Compound  System  Theory  Remark  Initial-state chemical shift of the In 1s binding energy from its mean in the defect-free film [eV]  Initial-state ΔBE(In 1s) vs. the same atom without the defect [eV]
amorphous In-Ga oxide (In:Ga = 1:1)  In atom (bonded to 5 O; 3.91 Å from the defect) at interstitial H (charge +1; as a hydroxyl; nearest metals Ga at 2.3 Å, Ga at 2.4 Å, Ga at 2.7 Å, Ga at 2.8 Å and In at 2.9 Å)  r2SCAN  not checked against measurements; a learned potential made the glass; without the cell's charged background, about 0.2 eV higher per unit of positive charge; with the core hole its sign may differ  0.38  0.11
a-In-Zn-O (cation ratio In:Zn = 2:1)  In atom (bonded to 6 O; 2.93 Å from the defect) at an O vacancy holding two H (charge +2; as one H on metal and a hydroxyl; the missing O was bonded to 4 In; nearest metals In at 2.1 Å, In at 2.3 Å, In at 2.3 Å, In at 2.7 Å and Zn at 3.7 Å)  r2SCAN  not checked against measurements; a learned potential made the glass; without the cell's charged background, about 0.2 eV higher per unit of positive charge; with the core hole its sign may differ  0.33  -0.02